{"formula": "OH-terminated SiO₂(101) (α-cristobalite, single silanols, 4.9 OH nm⁻²)", "case": "etch step (*CH2)(*O)2SiF + H2O(g) → (*CH2)(*O)SiF(OH) + *OH (H2O breaking the Si-O back bond; CH2 in place of one of the site's O neighbours), 1.63 nm² slab model", "xc": "r2SCAN+rVV10", "remark": "charges from the smooth valence density", "Bader charge of the reacting Si atom at the transition state [e]": 3.12, "Bader charge of the reacting H atom at the transition state [e]": 0.68}
{"formula": "a-Si₃N₄ with 4.3 NH₂/nm² and 4.3 NH/nm²", "case": "reaction [C2H2N3]* + MoO2Cl2 → Cl* + [C2H2N3]MoO2Cl at a full inhibitor layer of 1,2,4-triazole (bound by triazole + NH2* → C2H2N3* + NH3; 3.4 per nm²), slab cell with a surface area of 1.16 nm²", "xc": "r2SCAN+rVV10", "remark": "an unconfirmed saddle; one patch of a glass that a learned potential made; the slab has a lower form", "Bader charge of the reacting Si atom at the transition state [e]": 3.11, "Bader charge of the reacting N atom at the transition state [e]": -0.78, "Bader charge of the reacting Mo atom at the transition state [e]": 2.51, "Bader charge of the reacting Cl atom at the transition state [e]": -0.70}